Crystal	Symmetry	Theory	Result
Cu<sub>5</sub>Zn<sub>2</sub>Si	I4/mmm	r2SCAN	heat of formation -0.07 eV atom⁻¹
RbLiU<sub>2</sub>S<sub>5</sub>	I4/mcm	HSE06	theoretical energy band gap 1.88 eV
CaYCr2O8	F222	r2SCAN+U	electron occupation of the 4d subshell per yttrium atom 1.1; mean energy of the filled yttrium 4d states measured from the valence band edge -4.95 eV; electron occupation of the 3d subshell per chromium atom 3.9; mean energy of the filled chromium 3d states measured from the valence band edge -5.80 eV; electron occupation of the 2p subshell per oxygen atom 4.8; mean energy of the filled oxygen 2p states measured from the valence band edge -4.42 eV
Cs<sub>2</sub>LaYSe<sub>4</sub>	P2/m	r2SCAN + spin-orbit coupling	spin-orbit split-off energy 0.35 eV; spin splitting of the valence band 0.00 meV; spin-splitting coefficient α<sub>VB</sub> 0.00 eV Å; energy separation of the spin-split conduction bands 0.00 meV; conduction-band spin-splitting constant α 0.00 eV Å
Rb<sub>2</sub>PmHoS<sub>4</sub>	P2/m	r2SCAN+rVV10	hole effective mass along a 0.63 m₀; effective mass of holes in the b direction 0.64 m₀; effective mass of holes along c* 4.0 m₀
open-framework Si (Si24)	Cmcm	r2SCAN	NN Si–Si separation 2.33 Å
brownmillerite Ca<sub>2</sub>FeGaO<sub>5</sub>	-	r2SCAN+U	electron occupation of the 2p subshell per oxygen atom 5.2; mean energy of the filled oxygen 2p states measured from the valence band edge -2.99 eV
La4InAl3	R-3m	r2SCAN	interband imaginary permittivity ε″ at 0.5 eV 6.3; interband imaginary permittivity ε″ at 0.75 eV 24; interband imaginary permittivity ε″ at 1 eV 44; interband imaginary permittivity ε″ at 1.25 eV 55; interband imaginary permittivity ε″ at 1.5 eV 42; interband imaginary permittivity ε″ at 2 eV 20
C<sub>9</sub>H<sub>20</sub>ClO<sub>3</sub>PV	P-1	r2SCAN+rVV10 shifted to the HSE06 gap	static refractive index n(0) 1.63; electronic contribution to the dielectric constant 2.67; refractive index n (λ = 589 nm) 1.65; zero-frequency electronic birefringence Δn(0) 0.046; optical anisotropy Δn (589 nm) 0.049; Abbe number 58
epsilon-Fe2N-type ditungsten carbide	-	r2SCAN	mean W Bader volume 14.2 Å^3; mean C Bader volume 9.1 Å^3
Sr<sub>3</sub>GeSe<sub>4</sub>	Pmn2<sub>1</sub>	r2SCAN+rVV10	mean Bader charge on strontium atoms 1.50 e; mean Bader charge on germanium atoms 0.70 e; mean Bader charge on selenium atoms -1.30 e
Sr<sub>5</sub>Sn<sub>3</sub>	I4/mcm	r2SCAN	electron occupation of the 5s subshell per tin atom 1.7; mean energy of the filled tin 5s states measured from the Fermi level -6.50 eV; electron occupation of the 5p subshell per tin atom 4.2; mean energy of the filled tin 5p states measured from the Fermi level -1.08 eV
K<sub>3</sub>NaMo<sub>2</sub>O<sub>8</sub>	C2/c	r2SCAN	electron m* (∥ a) 3.2 m₀; m<sub>e</sub>* along b 4.2 m₀
pyrite-type palladium diarsenide	-	r2SCAN	mean Bader charge on palladium atoms -0.11 e; mean Bader charge on arsenic atoms 0.06 e
Y<sub>4</sub>Ge<sub>3</sub>Si	Pmm2	r2SCAN	density of states at the Fermi level 0.44 per eV per atom
Ni<sub>8</sub>Ge<sub>2</sub>Si	C2/m	r2SCAN	first-neighbor distance r(Ni–Ge) 2.31 Å; first-neighbor distance r(Ni–Si) 2.32 Å